Simulation summary

Q: What does transition-state theory on rev-vdW-DF2//r2SCAN+rVV10 (no better than guessing on published processes) give for the initial uptake of tetrakis(ethylmethylamido)hafnium with no inhibitor on bare TiC(100) vs. amorphous SiO2 (4.1 OH nm⁻²) (under 10 Pa of precursor) (remark: this method missed its lab check on sticking probabilities; first steps on ideal surfaces, not a film's selectivity; one patch of a glass that a learned potential made; the limits are for a further step that takes 1 s or no time; the slab has a lower form; this approach missed its lab check on selectivity; uptake on SiO2 may be too high; uptake on TiC(100) may be too high)?
A: The lower limit of log10 of the uptake rate on TiC(100) over that on SiO2 at 150 °C is -1.1, the lower limit of log10 of the uptake rate on TiC(100) over that on SiO2 at 250 °C is -5.1, the lower limit of log10 of the uptake rate on TiC(100) over that on SiO2 at 350 °C is -7.7, the upper bound of the log10 uptake-rate ratio of TiC(100) to SiO2 at 150 °C is 0.0, the upper bound of the log10 uptake-rate ratio of TiC(100) to SiO2 at 250 °C is -0.3 and the upper bound of the log10 uptake-rate ratio of TiC(100) to SiO2 at 350 °C is -1.6.